HSE06 gives Sb on C's site in C (Fd-3m) (charge 0, spin 1/2, about C3v symmetry, nucleus: C with 3 C at 1.51 Å and 1 Sb at 1.89 Å, 1.89 Å from the atom with the most spin) (remark: the cell is far too small for this state) an isotropic HFCC for ¹³C of 45.7 MHz, a b(¹³C) (where A∥ = a + 2b) of 0.83 MHz, a Voronoi atomic spin population ρ of 0.015 electrons, an integrated s spin density inside the atomic PAW sphere of 0.006 electrons and a site-projected net spin of p character (PAW sphere) of 0.005 electrons.